Within DFT (LDA), a phosphorus-for-sulfur substitution in ordered MoS₀.₅Se₁.₅ (P6̄m2, no. 187) (1 in 6) (remark: doubtful: it includes the strain energy of another functional's geometry) is found to have a substitution energy of 1.62 eV.
Neutral antisite germanium on the silicon sublattice (site 2 of 2) in Pd₆GeSi₂ (P3, no. 143) (27-atom cell) was studied in DFT-PBE, where its D(E) averaged from about 0.4 eV below to about 0.4 eV above EF equals 0.226 states/eV per atom.
The (0 0 1) facet of ordered CoGe₀.₅Si₀.₅ (P2₁, no. 4) (9.0 Å film) was studied in DFT-PBEsol, where its mean nearest-neighbour distance equals 2.279 Å, its z_max − z_min of the slab's atomic positions equals 8.302 Å and its separation of the closest pair of atoms equals 2.206 Å.
Pt2GeSi (Pmn21) was studied in DFT (LDA), where its D(E) averaged from about 0.2 eV below to about 0.2 eV above EF equals 0.236 states/eV per atom.